Computed values

According to transition-state theory on optB88-vdW//r²SCAN+rVV10, the reaction Hf(OtBu)4 → Hf(OtBu)3* + OtBu* (Hf(OtBu)4 = tetrakis(tert-butoxo)hafnium) at a full inhibitor layer of pyridine (bound by pyridine → C5H4N* + ½ H2; 4.7 per nm²), less one molecule per cell, on bare W(110) (1.48 nm² cell, gas at 10 Pa) (remark: not checked against measurements; from a constrained structure, not a true saddle; the inhibitors move aside, over an unknown barrier; with estimated vibrations) has a log10 of the rate constant of the reaction from the adsorbed state in s⁻¹ (250 °C) of -25.9.
At the a collision-limit estimate on ωB97M(2)//PBE0-D3(BJ) level, the gas-phase reaction TiF4(SMe2) → TiF4 + Me2S (remark: not checked against measurements) shows a log10 of an upper bound on the high-pressure rate constant in s⁻¹ (200 °C) of 11.7 and a log10 of an upper bound on the high-pressure rate constant in s⁻¹ (300 °C) of 12.7.
At the LAK on r²SCAN geometries level, a Ga atom (with a share of the trapped electrons; neighbours O at 1.87, 1.88 and 1.92 Å; nearest metal In at 2.54 Å; 1.44 Å from the defect) at an O vacancy (charge 0; the missing O was bonded to 1 In and 2 Ga; nearest metals Ga at 1.4 Å, Ga at 2.0 Å, In at 2.1 Å, Ga at 3.4 Å and Ga at 3.4 Å) in amorphous InGaO_x (In/Ga = 1/2) (remark: such values missed their lab check; a learned potential made the glass) shows a quadrupole coupling C_Q of ⁷¹Ga of -17.3 MHz and a field-gradient asymmetry η of 0.82.
According to LAK on r²SCAN geometries, an O atom (bonded to 2 In and 1 Ga; 2.81 Å from the defect) at an O vacancy holding two H (charge 0; as two H on metals; the missing O was bonded to 4 In; nearest metals In at 1.9 Å, In at 2.2 Å, In at 2.4 Å, In at 2.4 Å and Ga at 3.4 Å) in amorphous In-Ga-Zn-O (In:Ga:Zn = 3:1:2) (remark: such values missed their lab check; a learned potential made the glass) has a quadrupole coupling C_Q of ¹⁷O of 4.48 MHz.
At the scalar-relativistic Hartree-Fock level, an isolated Mg⁰–Hg⁰ atom pair (unrestricted formalism, lowest electronic state obtained) (remark: unlike r2SCAN's) shows a net number of unpaired spins (1.1 Å apart) of 4, a net number of unpaired spins (1.6 Å apart) of 2 and a net number of unpaired spins (1.8 Å apart) of 2.
According to r2SCAN meta-GGA, the Σ9 (114)[1-10] symmetric tilt grain boundary in bcc Mo (pulled along its normal at 0 K with the lateral lattice held, 36-site bicrystal 4.5 Å across at its narrowest with boundaries 14 Å apart, 450 eV cutoff) has a mean lateral stress (at the highest normal stress, tension positive) of 14.5 GPa and a shear stress on the boundary plane (at the highest normal stress) of 0.0 GPa.
According to PBEsol on r²SCAN geometries, Ca substituting for Ru at the unstable stacking fault for 1/3[1-100] slip on (0001) in Ru (space group #194) (remark: not checked against measurements; the reference site may not be converged) has a segregation energy (on the site nearest the fault plane, negative if bound) of -1.102 eV.
According to optB88-vdW//rev-vdW-DF2, the (10-10) face of TaSi2 (space group #181) (outer planes as cut: Si/Ta2/Si/Si2 at depths of 0.0/0.8/1.5/2.2 Å) (remark: not checked against measurements) has a work function of 4.63 eV. In experiments on TaSi2 (P6222), the work function is 4.71 eV (298 K).
At the RPBE//r²SCAN+rVV10 level, the ligand transfer F* + Al(CH3)3 → CH3* + AlF(CH3)2, which hands CH3 to a top Zn atom (originally bonded to 4 F and 1 O) on fluorinated wurtzite ZnO(10-10), with 11.9 F per nm² (1.34 nm² cell) (remark: r2SCAN+rVV10 missed its lab check on barriers; a higher saddle may lie on the way; a lower path may exist; the saddle may be that of another motion; the surface is metastable, as it has a lower form) shows an activation barrier (from the adsorbed state) of -0.07 eV, a transition-state energy (relative to the separated reactants) of -0.03 eV, a reverse barrier (from the adsorbed products) of 0.70 eV and an overall barrier (largest rise from any state to a later one, desorption included) of 0.37 eV.
According to r2SCAN meta-GGA, an O atom (bonded to 3 In at 2.06 to 2.15 Å) (the lower in coupling of 2 such) in amorphous In-Ga-Zn oxide (In:Ga:Zn = 3:1:1) (defect-free, quenched sample 1) (remark: such values missed their lab check; a learned potential made the glass) has a quadrupole coupling C_Q of ¹⁷O of -3.02 MHz and a field-gradient asymmetry η of 0.57.
According to harmonic transition-state theory on rev-vdW-DF2, Co(CH3)Cl(ads) → CoCl(ads) + CH3(ads) on mixed-terminated (Al/Co) CoAl(110) (remark: this method missed its lab check on barriers; the program warned about an electronic state) has a log10 of the backward rate constant in s⁻¹ (300 °C, per site at unit coverages) of 7.3.
At the HSE06 on r²SCAN+rVV10 geometries level, w-Al0.67Sc0.33N:La with La at 8.33% of cation sites (film orientation (0001), +3% biaxial strain, single quasi-random Al28Sc16La4N48 supercell, lowest unconstrained path located for switching 48 formula units) shows a calculated band gap (at the transition state) of 3.30 eV.
According to r2SCAN meta-GGA, Co at the Σ5 (310)[001] symmetric tilt grain boundary in fcc Ir (substituting on the most compressed Ir site, one solute atom per 0.94 nm²) (remark: this method missed its lab check) has a segregation energy from a substitutional site in bulk Ir (negative if bound) of 0.02 eV.
According to r²SCAN on HSE06 geometries, Cu on C's site in C (space group Fd-3m) (charge -1, spin 1, about C2v symmetry, nucleus: C with 4 C at 1.53 to 1.55 Å, 3.97 Å from the atom with the most spin, mean of 4 alike) has a net spin on the atom (in its Voronoi cell) of 0.027 electrons.
According to HSE06 hybrid DFT, the point defect Mo_In in cubic In2O3 (6-coordinate In site, mean In–O bond length 2.19 Å, spin-only moments 1 μB (charge +2) and 2 μB (charge +1), charge +2 in a higher-lying local minimum) (remark: the host also self-traps holes; such barriers missed their lab check, and real ones can be far lower) has a Marcus capture barrier (hole capture at charge +1) of 0.46 eV.
At the PBEsol ΔSCF on r²SCAN+rVV10 geometries level, a C atom (bonded to 2 H, O and C; one of 4 alike) of intact adsorbed Si(OEt)4 on clean α-Al2O3(0001) slab (adsorbate coverage of 0.73 per nm²) (remark: not checked against measurements) shows a core-level C 1s binding-energy shift (relative to C bonded to 2 H, O and C in gaseous Si(OEt)4) of 0.07 eV.